DFT results

Y on Al's site in a stack of amorphous Al₂O₃ between Mo(110) electrodes with 6.2 more O per nm², in a-Al₂O₃, 8.5 Å from the outermost atomic plane of the electrode at interface 2, coordinated by 4 O, 8.9×10¹³ cm⁻² by LAK (remark: one site in one model; the defect moves or rebonds away from this site) → charge state at the electrode Fermi level 0.00 e, electrons donated by the defect to the electrode (Bader) 0.06, net atomic charge of Y from Bader analysis 2.23 e